DFT results

Compound & Symmetry & Case & Method & Density of states within about 0.4 eV of the Fermi level [states/eV per atom] \\
\hline
rhombohedral Zr3TaS8 & R-3m & neutral sulfur self-interstitial, 24-atom supercell & r2SCAN+SOC & 0.326 \\
hexagonal Zr3Ti3CoS2 & P-62m & - & LAK & 0.698 \\